First-principles data

DFT-r2SCAN gives Co-segregated Mo(110)/TiN(001) coincidence interface (most stable site, one solute atom per 0.84 nm², matched at 12:10 surface cells, rotated by 26.2°, TiN strained by -1.9% and -4.1%) (remark: an idealized interface, with no sites tried inside the TiN) a d_min(Co-Mo) at the Co solute of 2.40 angstrom, a d_min(Co-Ti) at the Co solute of 2.56 angstrom, a net atomic charge of the Co solute (Bader) of -0.93 e, a Hirshfeld magnetic moment on the Co solute atom of 0.81 μ_B and a V_Vor(Co solute) of 12.7 Å^3.